[DFT (PBE)] ordered Hf0.75Ti0.25O2 (Immm) (remark: doubtful: it includes the strain energy of another functional's geometry): energy of mixing from TiO2 and HfO2 in the P42/mnm structure = 16.24 meV/atom